Computed values

Q: What does optB88-vdW on rev-vdW-DF2 geometries give for an ordered monolayer of the phosphonic acid C6H7O3P (R-PO(OH)2 → RPO3H* + H*, R = phenyl, H* on a surface anion) on unmodified MgO (100) surface (remark: not checked against measurements; a small difference, which magnifies errors; at one density or more, protons moved, so the layer isn't quite the equation's product; at one density or more, the molecules pull a cation off the surface, and may etch it)?
A: The ΔE per added molecule (3.25 → 3.79 molecules/nm², ΔE < 0 favorable) is -5.2 eV and the ΔE per added molecule (3.79 → 4.55 molecules/nm², ΔE < 0 favorable) is -3.6 eV.

Q: What does BEEF-vdW on rev-vdW-DF2 geometries give for an ordered monolayer of the alkyne C8H6 (R-C≡CH → RCC* + ½ H2, R = phenyl) on clean copper (100) surface (remark: not checked against measurements; a small difference, which magnifies errors)?
A: The ΔE per added molecule (3.94 → 4.51 molecules/nm², ΔE < 0 favorable) is -0.3 eV and the ΔE per added molecule (4.51 → 5.26 molecules/nm², ΔE < 0 favorable) is 0.8 eV.

Q: What does r²SCAN+rVV10 on rev-vdW-DF2 geometries give for an ordered monolayer of the alkene C14H28 (C-H* + R-CH=CH2 → C-CH2CH2R*, R = dodecyl) on diamond(111), with one H on each top C atom (remark: not checked against measurements; a small difference, which magnifies errors)?
A: The ΔE per added molecule (3.65 → 4.56 molecules/nm², ΔE < 0 favorable) is -1.9 eV and the ΔE per added molecule (4.56 → 5.21 molecules/nm², ΔE < 0 favorable) is -1.1 eV.

Q: What does r²SCAN+rVV10 on rev-vdW-DF2 geometries give for an ordered monolayer of the phosphonic acid C6H7O3P (R-PO(OH)2 → RPO3* + H2, R = phenyl) on clean gold (111) surface (remark: not checked against measurements; without the herringbone reconstruction; a small difference, which magnifies errors)?
A: The ΔE per added molecule (3.43 → 3.92 molecules/nm², ΔE < 0 favorable) is 0.6 eV and the ΔE per added molecule (3.92 → 4.58 molecules/nm², ΔE < 0 favorable) is 0.7 eV.

Q: What does BEEF-vdW on rev-vdW-DF2 geometries give for an ordered monolayer of C6H6O (R-OH → RO* + H*, R = phenyl, H* on a surface anion) on bare hexagonal La2O3(0001) (remark: not checked against measurements; a small difference, which magnifies errors; at one density or more, includes a rearrangement of the surface)?
A: The ΔE per added molecule (2.99 → 3.74 molecules/nm², ΔE < 0 favorable) is -1.6 eV and the ΔE per added molecule (3.74 → 4.99 molecules/nm², ΔE < 0 favorable) is -0.2 eV.

Q: What does r²SCAN+rVV10 on rev-vdW-DF2 geometries give for an ordered monolayer of the amine C8H19N (R-NH2 → RNH2*, R = octyl) on clean palladium (111) surface (remark: not checked against measurements; r2SCAN+rVV10's magnetism here may be an artefact; a small difference, which magnifies errors)?
A: The ΔE per added molecule (3.81 → 4.36 molecules/nm², ΔE < 0 favorable) is -0.8 eV and the ΔE per added molecule (4.36 → 5.09 molecules/nm², ΔE < 0 favorable) is -0.9 eV.

Task: estimate the BEEF-vdW on rev-vdW-DF2 geometries result for an ordered monolayer of the alcohol C10H5F17O (R-OH → RO* + ½ H2, R = 1H,1H,2H,2H-perfluorodecyl) on bare Ag(111) (remark: not checked against measurements; a small difference, which magnifies errors).
Answer: ΔE per added molecule (2.32 → 2.78 molecules/nm², ΔE < 0 favorable) -0.7 eV and ΔE per added molecule (2.78 → 3.47 molecules/nm², ΔE < 0 favorable) -0.1 eV

Task: estimate the rev-vdW-DF2 result for an ordered monolayer of C6H6O (R-OH → RO* + ½ H2, R = phenyl) on bare Pt(111) (remark: not checked against measurements; a small difference, which magnifies errors).
Answer: ΔE per added molecule (3.75 → 4.28 molecules/nm², ΔE < 0 favorable) 1.5 eV and ΔE per added molecule (4.28 → 5.00 molecules/nm², ΔE < 0 favorable) 0.4 eV

Q: What does optB88-vdW on rev-vdW-DF2 geometries give for an ordered monolayer of the amine C6H7N (R-NH2 → RNH2*, R = phenyl) on bare AlN(10-10) (remark: not checked against measurements; a small difference, which magnifies errors; at one density or more, protons moved, so the layer isn't quite the equation's product)?
A: The ΔE per added molecule (2.59 → 3.24 molecules/nm², ΔE < 0 favorable) is -3.5 eV and the ΔE per added molecule (3.24 → 4.32 molecules/nm², ΔE < 0 favorable) is -2.2 eV.

Task: estimate the BEEF-vdW on rev-vdW-DF2 geometries result for an ordered monolayer of the carboxylic acid C12H24O3 (R-COOH → RCOO* + H*, R = 11-hydroxyundecyl, H* on a surface anion) on bare monoclinic HfO2(001) substrate (remark: not checked against measurements; the surface may rebuild to a lower form; a small difference, which magnifies errors; at one density or more, includes a rearrangement of the surface).
Answer: ΔE per added molecule (2.53 → 3.79 molecules/nm², ΔE < 0 favorable) -1.9 eV

Task: estimate the optB88-vdW on rev-vdW-DF2 geometries result for an ordered monolayer of the thiol C7H8S (R-SH → RS* + ½ H2, R = benzyl) on bare Ta(110) (remark: not checked against measurements; a small difference, which magnifies errors; at one density or more, a packing with broken molecules is lower, so the layer may not last).
Answer: ΔE per added molecule (4.35 → 5.21 molecules/nm², ΔE < 0 favorable) -1.8 eV

Q: What does r²SCAN+rVV10 on rev-vdW-DF2 geometries give for an ordered monolayer of the sulfonic acid C4H10O3S (R-SO3H → RSO3* + H*, R = butyl, H* on a surface anion) on bare tetragonal SrTiO3(001), SrO-ended (remark: not checked against measurements; a small difference, which magnifies errors)?
A: The ΔE per added molecule (2.20 → 3.30 molecules/nm², ΔE < 0 favorable) is -3.3 eV and the ΔE per added molecule (3.30 → 4.95 molecules/nm², ΔE < 0 favorable) is -2.1 eV.

Task: estimate the optB88-vdW on rev-vdW-DF2 geometries result for an ordered monolayer of the amine C6H7N (R-NH2 → RNH2*, R = phenyl) on bare wurtzite ZnO(10-10) (remark: not checked against measurements; a small difference, which magnifies errors).
Answer: ΔE per added molecule (2.39 → 2.98 molecules/nm², ΔE < 0 favorable) -1.7 eV and ΔE per added molecule (2.98 → 3.98 molecules/nm², ΔE < 0 favorable) -1.5 eV

Q: What does BEEF-vdW on rev-vdW-DF2 geometries give for an ordered monolayer of the thiol C12H26S (R-SH → RS* + ½ H2, R = dodecyl) on bare β-Mo2N(001) (remark: not checked against measurements; r2SCAN+rVV10's magnetism here may be an artefact; the uncoated surface has a lower, rebuilt form; a small difference, which magnifies errors)?
A: The ΔE per added molecule (3.69 → 5.54 molecules/nm², ΔE < 0 favorable) is -1.7 eV.

Task: estimate the r²SCAN+rVV10 on rev-vdW-DF2 geometries result for an ordered monolayer of the carboxylic acid C12H25NO2 (R-COOH → RCOO* + ½ H2, R = 11-aminoundecyl) on clean iridium (111) surface (remark: not checked against measurements; a thicker slab probably binds a little more strongly; a small difference, which magnifies errors).
Answer: ΔE per added molecule (3.93 → 4.49 molecules/nm², ΔE < 0 favorable) -2.1 eV and ΔE per added molecule (4.49 → 5.24 molecules/nm², ΔE < 0 favorable) -1.3 eV

Task: estimate the BEEF-vdW on rev-vdW-DF2 geometries result for an ordered monolayer of the alkyne C8H6 (R-C≡CH → RCC* + ½ H2, R = phenyl) on clean aluminum (111) surface (remark: not checked against measurements; a thicker slab binds a little more weakly; a small difference, which magnifies errors).
Answer: ΔE per added molecule (3.63 → 4.15 molecules/nm², ΔE < 0 favorable) -1.1 eV and ΔE per added molecule (4.15 → 4.84 molecules/nm², ΔE < 0 favorable) -0.8 eV

Q: What does r²SCAN+rVV10 on rev-vdW-DF2 geometries give for an ordered monolayer of the phosphonic acid C11H25O4P (R-PO(OH)2 → RPO3H* + ½ H2, R = 11-hydroxyundecyl) on unmodified TiN (100) surface (remark: not checked against measurements; a small difference, which magnifies errors)?
A: The ΔE per added molecule (3.20 → 3.74 molecules/nm², ΔE < 0 favorable) is -5.0 eV and the ΔE per added molecule (3.74 → 4.48 molecules/nm², ΔE < 0 favorable) is -4.6 eV.

Q: What does rev-vdW-DF2 give for an ordered monolayer of the thiol C11H25NS (R-SH → RS* + H*, R = 11-aminoundecyl, H* on a surface anion) on uncovered (110) surface of TiO2 with the rutile structure (remark: not checked against measurements; sensitive to the slab's thickness; a small difference, which magnifies errors; at one density or more, not every molecule is bonded to the surface; at one density or more, protons moved, so the layer isn't quite the equation's product)?
A: The ΔE per added molecule (3.49 → 5.23 molecules/nm², ΔE < 0 favorable) is -1.3 eV.

Task: estimate the rev-vdW-DF2 result for an ordered monolayer of the sulfonic acid C6H6O3S (R-SO3H → RSO3* + H*, R = phenyl, H* on a surface anion) on bare monoclinic ZrO2(001) substrate (remark: not checked against measurements; the surface may rebuild to a lower form; a small difference, which magnifies errors; at one density or more, includes a rearrangement of the surface).
Answer: ΔE per added molecule (2.48 → 3.73 molecules/nm², ΔE < 0 favorable) -2.4 eV

Task: estimate the BEEF-vdW on rev-vdW-DF2 geometries result for an ordered monolayer of the carboxylic acid C11H5F17O2 (R-COOH → RCOO* + H*, R = 1H,1H,2H,2H-perfluorodecyl, H* on a surface anion) on bare β-Ga2O3(010) (remark: not checked against measurements; the uncoated surface has a lower, rebuilt form; a small difference, which magnifies errors).
Answer: ΔE per added molecule (1.46 → 2.91 molecules/nm², ΔE < 0 favorable) -2.6 eV

Q: What does rev-vdW-DF2 give for an ordered monolayer of the silanetriol C10H7F17O3Si (O-H* + R-Si(OH)3 → O-Si(OH)2R* + H2O, R = 1H,1H,2H,2H-perfluorodecyl) on Si(111), with one OH on each top Si atom (remark: not checked against measurements; the silanes aren't cross-linked; a small difference, which magnifies errors)?
A: The ΔE per added molecule (2.23 → 2.61 molecules/nm², ΔE < 0 favorable) is -1.5 eV and the ΔE per added molecule (2.61 → 3.13 molecules/nm², ΔE < 0 favorable) is -1.7 eV.

Q: What does rev-vdW-DF2 give for an ordered monolayer of the sulfonic acid C4H10O3S (R-SO3H → RSO3* + H*, R = butyl, H* on a surface anion) on clean (1-102) facet of α-phase Al2O3 (remark: not checked against measurements; a small difference, which magnifies errors)?
A: The ΔE per added molecule (2.74 → 4.11 molecules/nm², ΔE < 0 favorable) is -3.7 eV.